{"formula": "FHOZn", "sg": "Pnma", "case": "Hg substituting for Zn (HgZn), 1 out of 8", "xc": "r²SCAN", "unit-cell edge length a [angstrom]": 10.48, "b-axis length [angstrom]": 3.191, "lattice parameter c [angstrom]": 4.661, "⟨d⟩ from the doped site to its 6 NNs [angstrom]": 2.321, "lattice volume change on a per-atom basis [%]": 4.390}
{"formula": "Ta2O5", "sg": "Cmmm", "case": "Ce substituting for Ta, 1 in 12", "xc": "SevenNet-l3i5 (machine-learned potential)", "energy of substitution [eV]": 0.86}
{"formula": "GePt2", "sg": "P31m", "case": "Au substituting for Pt (AuPt) (11-fold site), 1 out of 18", "xc": "HISS", "D(E) averaged from about 0.4 eV below to about 0.4 eV above EF [states/eV per atom]": 0.113}
{"formula": "AgInSTe", "sg": "Cc", "xc": "MS1", "calculated lowest direct band-gap energy E_dir [eV]": 0.506}